DFT results

Crystal	Case	Theory	Remark	ε_vert(+3→+4) − E_VBM(a-In3GaZn2O8) [eV]	Structural relaxation energy after vertical charging, q = +3 to q = +4 [eV]	Mass-weighted atomic displacement on charge capture or emission, ΔQ (+4/+3) [amu^½ Å]
N on O's site near the interface of amorphous HfO2 on amorphous In3GaZn2O8	0.5 Å into the amorphous HfO2 from interface 1, at a site bonded to 2 Hf + 1 In + 1 Zn	HSE06	one site in one model; a metastable level; includes a wider rearrangement of the stack; not converged with the cell's size; this method missed its lab check; includes rebonding	-0.28	2.45	29.4